Calculations on an O atom (bonded to 1 Ga and 3 Zn; 2.51 Å from the defect) at interstitial H (charge +1; as a hydroxyl; nearest metals Zn at 2.3 Å, Zn at 2.4 Å, Zn at 2.5 Å, Zn at 2.7 Å and Zn at 2.7 Å) in amorphous Ga-Zn oxide (Ga:Zn = 1:5) with HSE06 on r²SCAN geometries (remark: such values missed their lab check; a learned potential made the glass; includes a lasting rearrangement of the glass) yield a ¹⁷O quadrupole coupling constant (C_Q) of -2.54 MHz.
Calculations on an O atom (bonded to 4 In; 2.74 Å from the defect) at an O vacancy holding one H (charge -1; as H on metal; the missing O was bonded to 1 In, 1 Ga and 1 Zn; nearest metals In at 1.8 Å, Zn at 1.9 Å, Ga at 2.1 Å, In at 2.7 Å and In at 3.5 Å) in amorphous InGaZnO4 with r2SCAN meta-GGA (remark: such values missed their lab check; a learned potential made the glass; it may ionize in a larger cell; metals trap two of the electrons, and in HSE06 such forms are almost never as stable as charge +1) yield a ¹⁷O quadrupole coupling constant (C_Q) of 2.92 MHz and a quadrupolar asymmetry parameter η_Q of 0.48.
With HSE06 on r²SCAN geometries, we obtain for an O atom (bonded to 2 Ga and 2 Zn at 1.83 to 2.47 Å) in a-InGaZnO (In:Ga:Zn = 1:3:6) (no defects, quench #4) (remark: such values missed their lab check; a learned potential made the glass) a ¹⁷O quadrupole coupling constant (C_Q) of 3.60 MHz.
With HSE06 on r²SCAN geometries, we obtain for an O atom (bonded to 2 In, 1 Ga and 1 Zn at 1.91 to 2.30 Å) in amorphous In-Ga-Zn oxide (In:Ga:Zn = 10:1:1) (defect-free, quenched sample 3) (remark: such values missed their lab check; a learned potential made the glass) a ¹⁷O quadrupole coupling constant (C_Q) of 3.97 MHz.
Calculations on an O atom (bonded to 2 In and 2 Zn; 3.96 Å from the defect) at an O vacancy (charge 0; the missing O was bonded to 2 In and 2 Zn; nearest metals In at 1.7 Å, Zn at 2.3 Å, In at 2.5 Å, Zn at 2.6 Å and Zn at 3.1 Å) in amorphous In-Zn mixed oxide with a molar In-to-Zn ratio of 1:3 with HSE06 on r²SCAN geometries (remark: such values missed their lab check; a learned potential made the glass; it may ionize in a larger cell; includes a lasting rearrangement of the glass) yield a ¹⁷O quadrupole coupling constant (C_Q) of -2.34 MHz.
With LAK on r²SCAN geometries, we obtain for an O atom (bonded to 2 In, 1 Ga and 1 Zn; 3.37 Å from the defect) at interstitial H (charge -1; as a hydroxyl; nearest metals Zn at 2.3 Å, Zn at 2.3 Å, Ga at 2.5 Å, Ga at 2.8 Å and In at 3.0 Å) in amorphous In-Ga-Zn oxide (In:Ga:Zn = 1:1:2) (remark: such values missed their lab check; a learned potential made the glass; metals trap two of the electrons, and in HSE06 such forms are almost never as stable as charge +1) a ¹⁷O quadrupole coupling constant (C_Q) of 2.21 MHz.
With HSE06 on r²SCAN geometries, we obtain for an O atom (bonded to 2 Ga and 1 Zn at 1.83 to 1.99 Å) in amorphous Ga-Zn oxide (Ga:Zn = 1:1) (defect-free, quenched sample 2) (remark: such values missed their lab check; a learned potential made the glass) a ¹⁷O quadrupole coupling constant (C_Q) of -4.88 MHz.
With HSE06 on r²SCAN geometries, we obtain for an O atom (bonded to 1 Ga and 3 Zn at 1.87 to 2.04 Å) in amorphous In-Ga-Zn oxide (In:Ga:Zn = 1:1:4) (defect-free, quenched sample 3) (remark: such values missed their lab check; a learned potential made the glass) a ¹⁷O quadrupole coupling constant (C_Q) of 2.50 MHz.
Calculations on an O atom (bonded to 4 In; to 3 In without the defect; 2.66 Å from the defect) at an O vacancy holding one H (charge +1; as H on metal; the missing O was bonded to 3 In; nearest metals In at 1.6 Å, In at 2.2 Å, In at 2.4 Å, In at 3.1 Å and In at 3.8 Å) in amorphous In2O3 with r2SCAN meta-GGA (remark: such values missed their lab check; a learned potential made the glass; includes a lasting rearrangement of the glass) yield a ¹⁷O quadrupole coupling constant (C_Q) of 4.17 MHz and a quadrupolar asymmetry parameter η_Q of 0.22.
With HSE06 on r²SCAN geometries, we obtain for an O atom (bonded to 3 In and 1 Zn at 2.02 to 2.28 Å) in a-InGaZnO (In:Ga:Zn = 3:1:1) (no defects, quench #3) (remark: such values missed their lab check; a learned potential made the glass) a ¹⁷O quadrupole coupling constant (C_Q) of -2.27 MHz.
With r2SCAN meta-GGA, we obtain for an O atom (bonded to 2 In, 1 Ga and 1 Zn; 2.80 Å from the defect) at interstitial H (charge -1; as a hydroxyl; nearest metals Zn at 2.5 Å, Ga at 2.5 Å, In at 2.8 Å, Zn at 2.8 Å and In at 3.0 Å) in amorphous In-Ga-Zn oxide (In:Ga:Zn = 2:2:1) (remark: such values missed their lab check; a learned potential made the glass; metals trap two of the electrons, and in HSE06 such forms are almost never as stable as charge +1) a ¹⁷O quadrupole coupling constant (C_Q) of 2.80 MHz and a quadrupolar asymmetry parameter η_Q of 0.69.
Calculations on an O atom (bonded to 1 In and 3 Zn; 3.78 Å from the defect) at an O vacancy holding two H (charge +2; as one H on metal and a hydroxyl; the missing O was bonded to 4 In; nearest metals In at 1.9 Å, In at 2.2 Å, In at 2.3 Å, In at 2.3 Å and Zn at 3.5 Å) in amorphous In-Zn oxide (In:Zn = 1:1) with r2SCAN meta-GGA (remark: such values missed their lab check; a learned potential made the glass) yield a ¹⁷O quadrupole coupling constant (C_Q) of 3.42 MHz and a quadrupolar asymmetry parameter η_Q of 0.66.
With r2SCAN meta-GGA, we obtain for an O atom (neighbours In at 2.14 Å (which has 5 O), In at 2.18 Å (5 O), In at 2.28 Å (6 O), In at 2.33 Å (6 O); 2.43 Å from the defect) at interstitial H (charge -1; as H on metal; nearest metals In at 1.9 Å, In at 1.9 Å, In at 2.1 Å, In at 3.0 Å and In at 3.2 Å) in amorphous In-Zn mixed oxide with a molar In-to-Zn ratio of 5:1 (remark: such values missed their lab check; a learned potential made the glass; usually not the lowest form at this charge) a ¹⁷O quadrupole coupling constant (C_Q) of 2.43 MHz and a quadrupolar asymmetry parameter η_Q of 0.32.
With LAK on r²SCAN geometries, we obtain for an O atom (bonded to 2 In and 1 Zn; to 2 In and 2 Zn without the defect; 3.04 Å from the defect) at interstitial H (charge -1; as H on metal; nearest metals Zn at 1.7 Å, Ga at 1.8 Å, In at 2.6 Å, Ga at 3.2 Å and Zn at 3.2 Å) in a-InGaZnO (In:Ga:Zn = 3:1:2) (remark: such values missed their lab check; a learned potential made the glass; usually not the lowest form at this charge) a ¹⁷O quadrupole coupling constant (C_Q) of 3.40 MHz.
Calculations on an O atom (bonded to 3 In and 1 Ga at 1.84 to 2.37 Å) in amorphous In-Ga oxide (In:Ga = 1:1) (defect-free, quenched sample 4) with r²SCAN with semicore states (remark: such values missed their lab check; a learned potential made the glass) yield a ¹⁷O quadrupole coupling constant (C_Q) of -2.47 MHz.